DFT results

PBEsol ΔSCF on r2SCAN+rVV10 geometries gives a C atom (in a molecule with no bond to the surface; bonded to 2 H and 2 C) of intact adsorbed (2,4-dimethylpentadienyl)(ethylcyclopentadienyl)ruthenium on amorphous SiO2 with 4.1 OH per nm² (coverage 0.69 per nm²) (remark: not checked against measurements; one small patch, and a learned potential made the glass; the surface is metastable, as it has a lower form) a core-level C 1s binding-energy shift (relative to C bonded to 2 H and 2 C in gaseous Ru(EtCp)(dmpd)) of -0.38 eV.

PBEsol ΔSCF on r2SCAN+rVV10 geometries predicts that a C atom (in CO; bonded to O, and to 3 Ru of the surface) of the adsorbed product of the step Ru(dmbd)(CO)3 → Ru(dmbd)(CO)2* + CO* (dmbd = 2,3-dimethylbutadiene) on bare Ru(0001) surface (coverage 0.99 per nm²) (remark: not checked against measurements; the product may have lower forms) has a core-level C 1s binding-energy shift (relative to C bonded to O and Ru in gaseous Ru(dmbd)(CO)3, after adding the adsorbate-free surface's work function) of -2.67 eV.

HSE06 ΔSCF on r2SCAN+rVV10 geometries predicts that a C atom (bonded to 3 H and C; C-C 1.52 Å; one of 3 alike) of intact adsorbed W(NtBu)2(NMe2)2 on bare α-Al2O3(0001) (coverage 0.73 per nm²) (remark: not checked against measurements) has a core-level C 1s binding-energy shift (relative to C bonded to 3 H and C in gaseous W(NtBu)2(NMe2)2) of 0.32 eV.

HSE06 ΔSCF on r2SCAN+rVV10 geometries predicts that a C atom (in C2H7N, which has no bond to the surface; bonded to 3 H and N; one of 2 alike) of reacted Zr(NMe2)4 (split into C6H18N3Zr (on Hf and O) and C2H7N (with H from the slab, with no bond to the surface)) on hydroxylated monoclinic HfO2(-111), with 2.3 terminal OH and 2.3 bridging OH per nm² (coverage 0.76 per nm²) (remark: not checked against measurements; other products may be lower) has a core-level C 1s binding-energy shift (relative to C bonded to 3 H and N in gaseous Zr(NMe2)4) of -0.20 eV.

r2SCAN ΔSCF on r2SCAN+rVV10 geometries predicts that a C atom (bonded to 3 F and C) of intact adsorbed CF3COOH on bare Si(100) p(2×2) surface with tilted dimers (coverage 0.85 per nm²) (remark: not checked against measurements; at best metastable, as a reacted form is lower; less sure, as electrons probably drifted into a level that the hole pulls down) has a core-level C 1s binding-energy shift (relative to C bonded to 3 F and C in gaseous CF3COOH) of -2.38 eV and a final-state (screening) part of the C 1s shift (relative to C bonded to 3 F and C in gaseous CF3COOH) of -1.91 eV.